[PBEsol] ZnBeSi2As4 (I-4): θD^el = 410.1 K
[PBEsol] Rh2Mn2YLaP4 (C222, #21): θD^el = 477.9 K
[PBEsol] MgCd6Se6Te (R3m): θD^el = 182.2 K
[r²SCAN] SnZr2Mg (P4/mmm, #123): θD^el = 334.8 K
[HSE06] MnV2 (I4/mmm, #139): θD^el = 610.6 K
[PBEsol] Zr2CuN (R-3m, #166): θD^el = 465.9 K
[HSE06] GaNiRu2 (P4/mmm, #123): θD^el = 494.7 K
[PBEsol] ZnYAlCa (P4mm, #99): θD^el = 327.1 K
[PBEsol] Si7Sn (I-42m): θD^el = 501.1 K
[HSE06] Y3MgO (Pmmm, #47): θD^el = 338.5 K
[PET-MAD-S 1.6 (machine-learned potential)] In3AlSbPAs2 (Cm): θD^el = 257.6 K
[HSE06] SnZnPtRh (Pmmm, #47): θD^el = 306.6 K
[PBEsol] InNiPdAl (F-43m, #216): θD^el = 256.6 K
[PBEsol] RbNaZn2P2 (P-3m1): θD^el = 326.8 K
[PET-OMat-S (machine-learned potential)] Sr4Zn2SbAsBi2 (Cm, #8): θD^el = 200.2 K
[PBEsol] AgYSe2 (P-421m, #113): θD^el = 247.2 K
[GFN1-xTB (tight binding)] Al4GaBAs6 (Cm, #8): θD^el = 327.8 K
[PBEsol] WScO4 (Cmmm, #65): θD^el = 522.5 K
[PBEsol] InV2 (I4/mmm, #139): θD^el = 454.6 K
[EAM (force field)] AgCu5Pt2 (I4/mmm, #139): θD^el = 252.0 K
[PBEsol] Be5CdS4Te2 (P3m1, #156): θD^el = 397.6 K
[r²SCAN] PtMo (P4/mmm, #123): θD^el = 413.8 K
[r²SCAN] Al2B4N5Sb (R3, #146): θD^el = 776.1 K
[HSE06] Li3Cl2At (Imm2, #44): θD^el = 174.7 K
[HSE06] ZnHfAl (I4mm, #107): θD^el = 298.9 K
[PBEsol] Ru2GeSb (Pmc21, #26): θD^el = 372.4 K
[PET-OMAD-S (machine-learned potential)] CdAg2SiS2Te2 (Fmm2, #42): θD^el = 188.8 K
[PBEsol] SrNa4As2 (R-3m, #166): θD^el = 265.4 K
[PBEsol] RuMgGe2O6 (C2/m, #12): θD^el = 481.1 K
[PBEsol] NiTa2Si2 (Immm, #71): θD^el = 479.7 K
[PBEsol] Zn2CdBe3Se6 (P3m1, #156): θD^el = 302.4 K
[PBEsol] AuRhTi (C2/c, #15): θD^el = 280.5 K